BaSbSe2F (P21/c) | SevenNet-l3i5+D3(BJ) (machine-learned potential) | ΔHf -1.8 eV per atom